Relaxed structures from a DFT study of an adlayer of Al(CH3) on Al-terminated D023-ZrAl3(110)

They can include metastable forms and reference structures, such as a clean host or a free molecule. Learned potentials proposed many of the starting structures, and made any amorphous part.

A slab (Al78C12H36Zr18), relaxed in rev-vdW-DF2 with the first 48 atoms held:
144
Lattice="12.1265 0 0 -0.2084 12.1247 0 0 0 27.5" pbc="T T F"
Al 6.063 0 6
Al 0.993 1.01 6
Al 8.05 2.021 6
Al 2.979 3.031 6
Al 10.036 4.042 6
Al 4.966 5.052 6
Al -0.104 6.062 6
Al 6.952 7.073 6
Al 1.882 8.083 6
Al 8.938 9.094 6
Al 3.869 10.104 6
Al 10.925 11.114 6
Al 3.529 0.505 7.417
Zr 10.662 1.439 7.417
Zr 5.437 2.602 7.417
Al 0.444 3.537 7.417
Al 7.502 4.546 7.417
Zr 2.508 5.481 7.417
Zr 9.41 6.644 7.417
Al 4.416 7.579 7.417
Al 11.474 8.588 7.417
Zr 6.481 9.523 7.417
Zr 1.256 10.685 7.417
Al 8.389 11.62 7.417
Al 6.063 0 8.834
Al 0.993 1.01 8.834
Al 8.05 2.021 8.834
Al 2.979 3.031 8.834
Al 10.036 4.042 8.834
Al 4.966 5.052 8.834
Al -0.104 6.062 8.834
Al 6.952 7.073 8.834
Al 1.882 8.083 8.834
Al 8.938 9.094 8.834
Al 3.869 10.104 8.834
Al 10.925 11.114 8.834
Zr 3.451 0.581 10.25
Al 10.584 1.516 10.25
Al 5.515 2.525 10.25
Zr 0.522 3.46 10.25
Zr 7.423 4.623 10.25
Al 2.43 5.558 10.25
Al 9.488 6.567 10.25
Zr 4.495 7.502 10.25
Zr 11.396 8.665 10.25
Al 6.403 9.599 10.25
Al 1.334 10.608 10.25
Zr 8.467 11.543 10.25
Al 6.071 0.001 11.575
Al 8.05 2.021 11.642
Al 10.028 4.04 11.576
Al 1.882 8.083 11.62
Al 1.01 1.023 11.722
Al 2.962 3.018 11.722
Al 4.971 5.051 11.714
Al -0.103 6.091 11.656
Al 6.928 7.072 11.702
Al 8.962 9.095 11.702
Al 3.867 10.074 11.655
Al 10.92 11.115 11.714
Al 3.541 0.409 13.046
Al 0.432 3.632 13.048
Zr 9.397 6.62 13.016
Zr 6.494 9.546 13.016
Zr 2.513 5.509 13.071
Zr 1.251 10.657 13.071
Zr 10.709 1.464 13.207
Zr 5.389 2.577 13.206
Al 7.434 4.605 13.21
Al 4.451 7.595 13.205
Al 11.439 8.57 13.206
Al 8.456 11.562 13.21
Al 9.93 4.129 14.237
Al 5.96 12.037 14.236
Al 8.048 2.021 14.305
Al 1.881 8.083 14.432
Al -0.099 6.096 14.47
Al 3.862 10.068 14.469
Al 1.211 0.865 14.579
Al 2.763 3.177 14.579
Al 4.979 5.173 14.564
Al 6.983 7.093 14.591
Al 8.907 9.073 14.591
Al 10.911 10.993 14.564
Al 4.096 1.129 15.531
Al 11.999 2.91 15.533
Al 9.893 0.86 15.865
Al 6.199 3.179 15.867
Al 9.861 6.914 15.889
Al 6.026 9.252 15.888
Al 2.874 5.873 16.044
Al 0.89 10.293 16.045
Al 5.463 6.635 16.753
Al 0.312 7.655 16.754
Al 3.449 8.511 16.755
Al 10.427 9.531 16.754
H 8.603 5.114 17.254
H 7.247 11.069 17.265
H 1.582 0.414 17.389
C 4.252 0.569 17.422
C 11.852 3.457 17.429
H 2.413 3.622 17.384
C 9.211 5.99 17.526
C 6.676 10.165 17.53
H 0.142 4.461 17.569
C 2.743 4.641 17.64
C 1.017 11.527 17.64
H 3.607 11.698 17.561
H 5.314 0.517 17.697
H 10.793 3.483 17.715
C 9.56 1.005 17.807
C 6.526 3.032 17.809
H 6.826 2.002 18.049
H 9.244 2.03 18.044
H -0.005 11.626 18.035
H 8.76 0.325 18.132
H 3.746 1.278 18.095
H 0.255 2.756 18.093
H 7.334 3.701 18.136
H 3.759 4.566 18.057
H 8.583 6.672 18.119
H 7.342 9.493 18.092
H 10.039 5.652 18.164
H 5.853 10.458 18.196
H 10.465 0.774 18.387
H 5.622 3.275 18.387
H 2.086 5.008 18.44
H 1.649 11.146 18.453
C 5.874 6.389 18.683
C 0.468 7.146 18.682
C 3.291 9.021 18.682
C 10.02 9.781 18.684
H 6.637 5.628 18.89
H 12.012 6.237 18.892
H 3.853 9.945 18.887
H 9.251 10.534 18.892
H 1.498 6.978 19.02
H 2.259 9.167 19.023
H 6.236 7.349 19.086
H 9.672 8.818 19.094
H 4.962 6.12 19.238
H 10.933 10.063 19.233
H 0.043 7.96 19.289
H 3.737 8.219 19.29

A slab (Al78C12H36Zr18), relaxed in rev-vdW-DF2 with the first 48 atoms held:
144
Lattice="12.1265 0 0 -0.2084 12.1247 0 0 0 27.5" pbc="T T F"
Al 6.063 0 6
Al 0.993 1.01 6
Al 8.05 2.021 6
Al 2.979 3.031 6
Al 10.036 4.042 6
Al 4.966 5.052 6
Al -0.104 6.062 6
Al 6.952 7.073 6
Al 1.882 8.083 6
Al 8.938 9.094 6
Al 3.869 10.104 6
Al 10.925 11.114 6
Al 3.529 0.505 7.417
Zr 10.662 1.439 7.417
Zr 5.437 2.602 7.417
Al 0.444 3.537 7.417
Al 7.502 4.546 7.417
Zr 2.508 5.481 7.417
Zr 9.41 6.644 7.417
Al 4.416 7.579 7.417
Al 11.474 8.588 7.417
Zr 6.481 9.523 7.417
Zr 1.256 10.685 7.417
Al 8.389 11.62 7.417
Al 6.063 0 8.834
Al 0.993 1.01 8.834
Al 8.05 2.021 8.834
Al 2.979 3.031 8.834
Al 10.036 4.042 8.834
Al 4.966 5.052 8.834
Al -0.104 6.062 8.834
Al 6.952 7.073 8.834
Al 1.882 8.083 8.834
Al 8.938 9.094 8.834
Al 3.869 10.104 8.834
Al 10.925 11.114 8.834
Zr 3.451 0.581 10.25
Al 10.584 1.516 10.25
Al 5.515 2.525 10.25
Zr 0.522 3.46 10.25
Zr 7.423 4.623 10.25
Al 2.43 5.558 10.25
Al 9.488 6.567 10.25
Zr 4.495 7.502 10.25
Zr 11.396 8.665 10.25
Al 6.403 9.599 10.25
Al 1.334 10.608 10.25
Zr 8.467 11.543 10.25
Al 8.041 2.025 11.6
Al 12.01 6.056 11.582
Al 1.881 8.08 11.605
Al 1.008 0.998 11.698
Al 2.966 3.012 11.676
Al 10.009 4.054 11.674
Al 4.983 5.059 11.7
Al 6.955 7.056 11.71
Al 8.95 9.116 11.726
Al 3.868 10.096 11.68
Al 10.918 11.108 11.71
Al 5.87 12.116 11.651
Zr 10.646 1.456 13.034
Zr 5.423 2.593 13.036
Zr 2.48 5.45 13.005
Zr 6.496 9.514 13.029
Zr 9.407 6.668 13.084
Al 7.479 4.588 13.209
Al 4.478 7.525 13.16
Al 11.452 8.577 13.222
Zr 1.241 10.672 13.151
Al 8.377 11.602 13.197
Al 3.565 0.464 13.303
Al 0.425 3.527 13.288
Al 12.015 6.025 14.244
Al 2.05 7.979 14.302
Al 6.094 0.023 14.444
Al 8.017 2.045 14.378
Al 0.986 1.141 14.476
Al 2.953 2.981 14.452
Al 9.983 4.048 14.476
Al 4.054 9.99 14.485
Al 4.864 5.088 14.565
Al 6.873 7.119 14.63
Al 8.954 9.095 14.644
Al 10.869 11.231 14.584
Al 0.342 9.43 15.718
Al 2.436 5.765 15.8
Al 5.707 2.937 15.921
Al 6.818 10.055 15.906
Al 2.251 11.394 15.885
Al 10.238 1.262 15.956
Al 8.96 6.135 15.961
Al 2.932 8.849 16.623
Al 7.612 0.544 16.74
Al 6.302 5.505 16.715
Al 8.302 3.55 16.756
Al 9.423 10.804 16.761
H 0.346 1.732 17.131
H 0.027 7.384 17.211
C 11.833 8.432 17.297
C 11.437 2.035 17.358
H 3.577 2.891 17.365
H 11.411 3.136 17.361
H 10.744 8.446 17.384
H 4.431 1.342 17.541
C 4.572 2.426 17.474
H 1.495 4.157 17.546
C 1.914 5.175 17.616
H 5.757 8.384 17.576
C 6.171 9.399 17.671
H 2.223 1.067 17.844
C 2.069 12.101 17.75
C 9.299 6.565 17.891
H 1.15 5.82 18.073
H 9.059 7.626 18.066
H 5.4 10.051 18.105
H 10.334 6.379 18.21
H 0.128 8.847 18.224
H 1.14 11.67 18.161
H 2.78 5.14 18.294
H 11.2 1.679 18.371
H 4.997 2.777 18.426
H 7.006 9.349 18.389
H 2.906 11.745 18.371
H 8.637 5.977 18.54
H 5.942 0.072 18.649
C 6.929 0.555 18.617
C 5.771 5.878 18.594
C 2.916 8.588 18.593
C 8.815 3.346 18.677
H 4.747 6.273 18.656
C 9.909 10.611 18.683
H 10.997 10.704 18.822
H 9.713 3.942 18.893
H 2.245 7.761 18.865
H 9.017 2.309 18.974
H 3.916 8.371 18.992
H 6.833 1.554 19.057
H 6.442 6.6 19.081
H 2.546 9.501 19.085
H 9.592 9.659 19.135
H 5.798 4.941 19.174
H 9.436 11.428 19.249
H 7.996 3.725 19.31
H 7.4 12.088 19.251

A slab (Al78C12H36Zr18), relaxed in rev-vdW-DF2 with the first 48 atoms held:
144
Lattice="12.1265 0 0 -0.2084 12.1247 0 0 0 27.5" pbc="T T F"
Al 6.063 0 6
Al 0.993 1.01 6
Al 8.05 2.021 6
Al 2.979 3.031 6
Al 10.036 4.042 6
Al 4.966 5.052 6
Al -0.104 6.062 6
Al 6.952 7.073 6
Al 1.882 8.083 6
Al 8.938 9.094 6
Al 3.869 10.104 6
Al 10.925 11.114 6
Al 3.529 0.505 7.417
Zr 10.662 1.439 7.417
Zr 5.437 2.602 7.417
Al 0.444 3.537 7.417
Al 7.502 4.546 7.417
Zr 2.508 5.481 7.417
Zr 9.41 6.644 7.417
Al 4.416 7.579 7.417
Al 11.474 8.588 7.417
Zr 6.481 9.523 7.417
Zr 1.256 10.685 7.417
Al 8.389 11.62 7.417
Al 6.063 0 8.834
Al 0.993 1.01 8.834
Al 8.05 2.021 8.834
Al 2.979 3.031 8.834
Al 10.036 4.042 8.834
Al 4.966 5.052 8.834
Al -0.104 6.062 8.834
Al 6.952 7.073 8.834
Al 1.882 8.083 8.834
Al 8.938 9.094 8.834
Al 3.869 10.104 8.834
Al 10.925 11.114 8.834
Zr 3.451 0.581 10.25
Al 10.584 1.516 10.25
Al 5.515 2.525 10.25
Zr 0.522 3.46 10.25
Zr 7.423 4.623 10.25
Al 2.43 5.558 10.25
Al 9.488 6.567 10.25
Zr 4.495 7.502 10.25
Zr 11.396 8.665 10.25
Al 6.403 9.599 10.25
Al 1.334 10.608 10.25
Zr 8.467 11.543 10.25
Al 10.036 4.043 11.629
Al 1.887 8.089 11.612
Al 3.871 10.103 11.63
Al 5.848 12.122 11.571
Al 1.002 1.01 11.719
Al 8.054 2.049 11.654
Al 2.959 3.03 11.698
Al 4.99 5.052 11.704
Al -0.104 6.041 11.672
Al 6.945 7.072 11.712
Al 8.958 9.111 11.729
Al 10.913 11.109 11.707
Zr 5.426 2.571 13.013
Zr 2.517 5.5 13.013
Al 8.38 11.712 13.041
Zr 10.674 1.468 13.078
Zr 9.403 6.614 13.066
Al 11.472 8.518 13.059
Al 3.469 0.555 13.207
Al 0.483 3.555 13.213
Al 7.465 4.524 13.202
Al 4.468 7.523 13.203
Zr 6.527 9.541 13.194
Zr 1.213 10.662 13.197
Al 5.965 0.074 14.232
Al 1.978 7.988 14.305
Al 3.892 10.087 14.283
Al 8.046 2.042 14.465
Al 10.045 4.036 14.454
Al 12.019 6.067 14.505
Al 10.727 11.218 14.544
Al 1.018 1.107 14.579
Al 3.02 3.046 14.587
Al 4.92 5.034 14.589
Al 6.927 6.947 14.555
Al 9.137 8.926 14.599
Al 7.88 11.006 15.53
Al -0.061 9.139 15.586
Al 2.07 11.227 15.849
Al 5.857 2.855 15.874
Al 2.083 5.224 15.877
Al 5.752 8.959 15.87
Al 11.06 1.841 16.047
Al 9.027 6.162 15.984
Al 8.431 3.558 16.729
Al 6.432 5.473 16.739
Al 1.522 2.594 16.754
Al 11.653 4.474 16.763
H 3.509 6.887 17.237
H 4.587 1.146 17.336
C 7.649 11.591 17.409
H 10.296 11.748 17.388
H 8.279 0.469 17.548
C 2.611 6.297 17.471
C 10.893 0.621 17.642
C 5.246 1.997 17.56
H 8.813 8.134 17.635
C 11.841 9.207 17.561
H 6.579 11.633 17.649
H 1.806 6.995 17.747
C 9.287 7.138 17.709
C 5.511 9.017 17.828
H 10.787 9.348 17.825
C 2.546 11.07 17.76
H 11.912 0.486 18.036
H 10.331 7.272 17.999
H 2.649 10.001 18.004
H 0.273 10.065 17.956
H 3.508 11.558 17.975
H 0.089 8.3 18.056
H 5.245 10.032 18.15
H 8.141 10.898 18.11
H 6.085 1.637 18.17
H 4.676 2.721 18.16
H 4.711 8.341 18.159
H 2.827 5.662 18.344
H 6.441 8.719 18.337
H 1.788 11.511 18.422
H 10.276 1.021 18.456
H 8.783 6.588 18.517
C 1.948 2.292 18.672
C 8.647 3.156 18.674
C 11.567 4.96 18.695
C 5.972 5.707 18.657
H 2.721 1.535 18.846
H 4.997 6.182 18.814
H 0.073 5.84 18.885
H 8.054 2.273 18.958
H 9.685 2.985 18.984
H 2.306 3.242 19.103
H 5.938 4.709 19.123
H 10.559 5.176 19.068
H 1.043 1.998 19.225
H 8.263 4.013 19.249
H 6.728 6.302 19.192
H 11.976 4.125 19.285

A slab (Al78C12H36Zr18), relaxed in rev-vdW-DF2 with the first 48 atoms held:
144
Lattice="12.1265 0 0 -0.2084 12.1247 0 0 0 27.5" pbc="T T F"
Al 6.063 0 6
Al 0.993 1.01 6
Al 8.05 2.021 6
Al 2.979 3.031 6
Al 10.036 4.042 6
Al 4.966 5.052 6
Al -0.104 6.062 6
Al 6.952 7.073 6
Al 1.882 8.083 6
Al 8.938 9.094 6
Al 3.869 10.104 6
Al 10.925 11.114 6
Al 3.529 0.505 7.417
Zr 10.662 1.439 7.417
Zr 5.437 2.602 7.417
Al 0.444 3.537 7.417
Al 7.502 4.546 7.417
Zr 2.508 5.481 7.417
Zr 9.41 6.644 7.417
Al 4.416 7.579 7.417
Al 11.474 8.588 7.417
Zr 6.481 9.523 7.417
Zr 1.256 10.685 7.417
Al 8.389 11.62 7.417
Al 6.063 0 8.834
Al 0.993 1.01 8.834
Al 8.05 2.021 8.834
Al 2.979 3.031 8.834
Al 10.036 4.042 8.834
Al 4.966 5.052 8.834
Al -0.104 6.062 8.834
Al 6.952 7.073 8.834
Al 1.882 8.083 8.834
Al 8.938 9.094 8.834
Al 3.869 10.104 8.834
Al 10.925 11.114 8.834
Zr 3.451 0.581 10.25
Al 10.584 1.516 10.25
Al 5.515 2.525 10.25
Zr 0.522 3.46 10.25
Zr 7.423 4.623 10.25
Al 2.43 5.558 10.25
Al 9.488 6.567 10.25
Zr 4.495 7.502 10.25
Zr 11.396 8.665 10.25
Al 6.403 9.599 10.25
Al 1.334 10.608 10.25
Zr 8.467 11.543 10.25
Al 6.072 0.005 11.562
Al 8.035 2.032 11.585
Al 10.047 4.035 11.612
Al 1.873 8.084 11.632
Al 3.871 10.072 11.647
Al 1 1.008 11.724
Al 2.952 3.025 11.748
Al 4.972 5.051 11.714
Al 12.017 6.072 11.672
Al 6.931 7.064 11.715
Al 8.958 9.093 11.701
Al 10.924 11.087 11.731
Zr 10.661 1.448 13.04
Zr 9.407 6.62 13.023
Zr 6.5 9.552 13.007
Al 3.538 0.41 13.082
Zr 2.496 5.522 13.056
Zr 1.264 10.633 13.055
Zr 5.411 2.588 13.189
Al 7.501 4.561 13.232
Al 4.451 7.612 13.186
Al 11.435 8.586 13.227
Al 8.46 11.573 13.234
Al 0.483 3.501 13.268
Al 8.101 1.977 14.236
Al 5.958 12.068 14.207
Al 10.065 4.041 14.306
Al 3.895 10.082 14.443
Al 4.994 5.219 14.537
Al -0.104 6.04 14.489
Al 1.874 8.1 14.457
Al 1.059 0.909 14.603
Al 7.017 7.082 14.587
Al 8.891 9.115 14.587
Al 10.846 11.204 14.643
Al 2.851 3.381 14.784
Al 3.906 1.187 15.553
Al 6.067 3.187 15.836
Al 11.087 1.952 15.903
Al 9.802 6.938 15.876
Al 6.128 9.278 15.87
Al 2.89 6.036 15.983
Al 0.811 10.231 15.951
Al 5.511 6.643 16.731
Al 0.205 7.617 16.747
Al 3.554 8.598 16.725
Al 10.382 9.569 16.722
Al 1.464 2.446 16.816
H 8.448 5.213 17.209
C 4.518 0.405 17.273
H 5.613 0.417 17.331
H 3.991 11.482 17.334
H 9.165 0.98 17.367
H 7.323 11.041 17.37
C 9.308 5.846 17.467
C 10.062 1.586 17.574
C 6.738 10.127 17.564
C 6.607 2.981 17.723
H 10.147 5.191 17.751
C 2.496 5.316 17.806
C 1.144 11.028 17.755
H 6.955 1.956 17.914
H 1.494 4.88 17.929
H 2.078 11.582 17.879
H 0.305 11.725 17.911
H 9.739 2.532 18.037
H 7.423 3.663 17.995
H 3.247 4.537 18.016
H 4.12 0.956 18.137
H 7.39 9.417 18.094
H 5.906 10.381 18.233
H 10.676 1.045 18.311
H 9.038 6.462 18.339
H 5.753 3.187 18.387
H 1.088 10.264 18.542
H 2.611 6.099 18.57
C 5.964 6.322 18.638
C 9.972 10.059 18.603
C 0.11 7.212 18.7
C 3.493 8.992 18.679
H 9.362 10.97 18.674
C 1.749 2.246 18.771
H 6.724 5.547 18.79
H -0.079 6.142 18.868
H 3.58 10.064 18.904
H 1.554 1.219 19.11
H 2.76 2.538 19.091
H 6.353 7.258 19.071
H 11.384 7.769 19.116
H 4.347 8.479 19.149
H 9.426 9.248 19.109
H 5.064 6.037 19.204
H 2.578 8.626 19.162
H 10.908 10.23 19.156
H 1.038 2.912 19.287
H 1.002 7.488 19.277

A slab (Al80C14H42Zr18), relaxed in rev-vdW-DF2 with the first 48 atoms held:
154
Lattice="12.1265 0 0 -0.2084 12.1247 0 0 0 27.5" pbc="T T F"
Al 6.063 0 6
Al 0.993 1.01 6
Al 8.05 2.021 6
Al 2.979 3.031 6
Al 10.036 4.042 6
Al 4.966 5.052 6
Al -0.104 6.062 6
Al 6.952 7.073 6
Al 1.882 8.083 6
Al 8.938 9.094 6
Al 3.869 10.104 6
Al 10.925 11.114 6
Al 3.529 0.505 7.417
Zr 10.662 1.439 7.417
Zr 5.437 2.602 7.417
Al 0.444 3.537 7.417
Al 7.502 4.546 7.417
Zr 2.508 5.481 7.417
Zr 9.41 6.644 7.417
Al 4.416 7.579 7.417
Al 11.474 8.588 7.417
Zr 6.481 9.523 7.417
Zr 1.256 10.685 7.417
Al 8.389 11.62 7.417
Al 6.063 0 8.834
Al 0.993 1.01 8.834
Al 8.05 2.021 8.834
Al 2.979 3.031 8.834
Al 10.036 4.042 8.834
Al 4.966 5.052 8.834
Al -0.104 6.062 8.834
Al 6.952 7.073 8.834
Al 1.882 8.083 8.834
Al 8.938 9.094 8.834
Al 3.869 10.104 8.834
Al 10.925 11.114 8.834
Zr 3.451 0.581 10.25
Al 10.584 1.516 10.25
Al 5.515 2.525 10.25
Zr 0.522 3.46 10.25
Zr 7.423 4.623 10.25
Al 2.43 5.558 10.25
Al 9.488 6.567 10.25
Zr 4.495 7.502 10.25
Zr 11.396 8.665 10.25
Al 6.403 9.599 10.25
Al 1.334 10.608 10.25
Zr 8.467 11.543 10.25
Al 6.06 0.002 11.533
Al 3.863 10.109 11.545
Al 10.035 4.039 11.617
Al -0.094 6.068 11.616
Al 0.987 1.008 11.677
Al 8.046 2.041 11.653
Al 2.959 3.036 11.704
Al 4.997 5.06 11.72
Al 6.95 7.071 11.686
Al 1.874 8.091 11.672
Al 8.96 9.105 11.725
Al 10.915 11.089 11.747
Zr 10.648 1.478 13.048
Zr 5.436 2.582 13.025
Zr 2.506 5.506 13.039
Zr 9.44 6.59 13.036
Al 3.482 0.572 13.149
Zr 1.265 10.701 13.15
Al 0.471 3.563 13.204
Al 7.48 4.512 13.176
Al 4.448 7.523 13.21
Al 11.483 8.587 13.211
Zr 6.472 9.546 13.173
Al 8.403 11.654 13.151
Al 3.839 10.12 14.15
Al 5.981 0.074 14.159
Al 10.054 4.049 14.433
Al 12.001 6.037 14.445
Al 0.953 1.128 14.47
Al 8.038 2.055 14.465
Al 7.011 6.897 14.475
Al 1.931 7.989 14.485
Al 3.059 2.985 14.558
Al 4.925 5.093 14.586
Al 9.038 8.81 14.614
Al 10.722 11.257 14.665
Al 7.68 10.717 15.629
Al 5.615 8.642 15.735
Al 2.175 5.121 15.836
Al 0.44 9.788 15.806
Al 10.959 1.859 15.893
Al 5.876 2.999 15.886
Al 2.191 11.696 15.887
Al 9.156 6.229 15.966
H 4.703 0.628 16.421
Al 1.52 2.492 16.672
Al 8.44 3.605 16.717
Al 6.51 5.617 16.713
Al 11.67 4.422 16.792
Al 0.306 7.403 16.808
Al 10.155 9.576 16.791
H 4.496 11.015 16.752
C 3.9 11.929 16.835
H 7.589 0.601 17.196
C 7.288 11.639 17.346
H 3.675 9.032 17.378
C 4.732 8.756 17.51
C 2.917 5.533 17.639
C 1.255 10.724 17.602
H 9.723 0.496 17.739
C 10.68 1.021 17.676
H 3.363 6.532 17.682
H 6.256 11.435 17.657
H 11.487 0.284 17.792
H 4.254 2.383 17.791
C 5.332 2.578 17.771
H 3.712 4.785 17.771
C 9.39 6.753 17.906
H 1.321 11.773 17.949
H 3.75 12.12 17.908
H 4.771 7.803 18.042
H 8.643 7.535 18.107
H 5.214 9.512 18.149
H 2.08 10.169 18.069
H 0.325 10.384 18.081
H 5.854 1.711 18.198
H 7.956 11.341 18.161
H 10.359 7.119 18.275
H 5.523 3.443 18.422
H 10.743 1.729 18.51
H 2.216 5.429 18.474
H 9.124 5.887 18.529
C 1.885 2.081 18.596
C 8.464 3.12 18.655
C 6.263 6.034 18.653
C 0.784 7.619 18.738
C 9.879 9.866 18.746
H 2.641 1.307 18.782
H 8.454 2.03 18.795
C 11.656 4.455 18.796
H 1.858 7.846 18.814
H 6.562 7.067 18.88
H 5.233 5.888 19.005
H 8.839 9.633 19.02
H 0.952 1.772 19.093
H 2.237 2.998 19.093
H 7.55 3.51 19.121
H 10.095 10.897 19.06
H 9.319 3.528 19.205
H 11.38 3.458 19.162
H 0.551 4.642 19.154
H 6.916 5.379 19.248
H 0.239 8.469 19.172
H 10.99 5.189 19.262
H 10.516 9.188 19.333
H 0.58 6.741 19.36

A slab (Al80C14H42Zr18), relaxed in rev-vdW-DF2 with the first 48 atoms held:
154
Lattice="12.1265 0 0 -0.2084 12.1247 0 0 0 27.5" pbc="T T F"
Al 6.063 0 6
Al 0.993 1.01 6
Al 8.05 2.021 6
Al 2.979 3.031 6
Al 10.036 4.042 6
Al 4.966 5.052 6
Al -0.104 6.062 6
Al 6.952 7.073 6
Al 1.882 8.083 6
Al 8.938 9.094 6
Al 3.869 10.104 6
Al 10.925 11.114 6
Al 3.529 0.505 7.417
Zr 10.662 1.439 7.417
Zr 5.437 2.602 7.417
Al 0.444 3.537 7.417
Al 7.502 4.546 7.417
Zr 2.508 5.481 7.417
Zr 9.41 6.644 7.417
Al 4.416 7.579 7.417
Al 11.474 8.588 7.417
Zr 6.481 9.523 7.417
Zr 1.256 10.685 7.417
Al 8.389 11.62 7.417
Al 6.063 0 8.834
Al 0.993 1.01 8.834
Al 8.05 2.021 8.834
Al 2.979 3.031 8.834
Al 10.036 4.042 8.834
Al 4.966 5.052 8.834
Al -0.104 6.062 8.834
Al 6.952 7.073 8.834
Al 1.882 8.083 8.834
Al 8.938 9.094 8.834
Al 3.869 10.104 8.834
Al 10.925 11.114 8.834
Zr 3.451 0.581 10.25
Al 10.584 1.516 10.25
Al 5.515 2.525 10.25
Zr 0.522 3.46 10.25
Zr 7.423 4.623 10.25
Al 2.43 5.558 10.25
Al 9.488 6.567 10.25
Zr 4.495 7.502 10.25
Zr 11.396 8.665 10.25
Al 6.403 9.599 10.25
Al 1.334 10.608 10.25
Zr 8.467 11.543 10.25
Al 6.06 0.002 11.533
Al 3.863 10.109 11.545
Al 10.035 4.038 11.617
Al -0.093 6.068 11.616
Al 0.987 1.008 11.677
Al 8.046 2.04 11.653
Al 2.959 3.036 11.704
Al 4.997 5.06 11.72
Al 6.95 7.07 11.686
Al 1.874 8.091 11.672
Al 8.96 9.105 11.724
Al 10.915 11.088 11.747
Zr 10.648 1.477 13.048
Zr 5.436 2.581 13.025
Zr 2.506 5.506 13.039
Zr 9.44 6.591 13.036
Al 3.482 0.572 13.15
Zr 1.266 10.701 13.149
Al 0.471 3.562 13.204
Al 7.48 4.512 13.176
Al 4.448 7.522 13.21
Al 11.484 8.587 13.21
Zr 6.471 9.546 13.173
Al 8.405 11.652 13.154
Al 3.838 10.121 14.149
Al 5.982 0.074 14.158
Al 10.054 4.048 14.432
Al 12 6.036 14.445
Al 0.953 1.127 14.469
Al 8.039 2.055 14.465
Al 7.013 6.897 14.475
Al 1.931 7.987 14.485
Al 3.059 2.985 14.558
Al 4.925 5.093 14.587
Al 9.04 8.814 14.611
Al 10.726 11.255 14.663
Al 7.668 10.707 15.632
Al 5.604 8.632 15.733
Al 2.172 5.12 15.836
Al 0.442 9.786 15.806
Al 10.957 1.856 15.892
Al 5.877 2.999 15.885
Al 2.191 11.696 15.888
Al 9.158 6.23 15.965
H 4.706 0.623 16.418
Al 1.519 2.491 16.672
Al 8.442 3.605 16.717
Al 6.511 5.617 16.714
H 4.493 11.008 16.748
Al 11.666 4.42 16.793
Al 0.299 7.401 16.807
Al 10.155 9.577 16.79
C 3.901 11.925 16.834
H 7.587 0.596 17.196
C 7.285 11.634 17.349
H 3.667 9.022 17.377
C 4.724 8.749 17.509
C 2.914 5.528 17.64
C 1.255 10.721 17.602
H 9.725 0.491 17.737
C 10.68 1.018 17.674
H 3.361 6.527 17.684
H 6.254 11.432 17.665
H 11.489 0.282 17.79
H 4.252 2.375 17.785
C 5.33 2.576 17.768
H 3.709 4.779 17.773
C 9.389 6.754 17.906
H 1.322 11.768 17.95
H 3.756 12.116 17.908
H 4.767 7.798 18.044
H 8.642 7.538 18.105
H 5.206 9.508 18.144
H 2.08 10.165 18.068
H 0.325 10.381 18.081
H 5.855 1.711 18.196
H 7.957 11.337 18.162
H 10.357 7.119 18.276
H 5.515 3.441 18.419
H 10.742 1.725 18.508
H 2.213 5.423 18.475
H 9.12 5.888 18.528
C 1.884 2.077 18.595
C 8.462 3.122 18.657
C 6.264 6.031 18.654
C 0.781 7.614 18.735
C 9.881 9.866 18.745
H 2.638 1.301 18.78
H 8.478 2.033 18.799
C 11.652 4.451 18.796
H 1.856 7.841 18.809
H 6.564 7.064 18.882
H 5.233 5.885 19.005
H 8.84 9.634 19.02
H 0.951 1.772 19.093
H 2.241 2.993 19.092
H 7.535 3.491 19.113
H 10.098 10.895 19.061
H 11.367 3.455 19.162
H 9.303 3.552 19.212
H 0.547 4.63 19.155
H 6.915 5.374 19.248
H 0.238 8.463 19.173
H 10.99 5.189 19.262
H 10.517 9.186 19.331
H 0.579 6.735 19.357
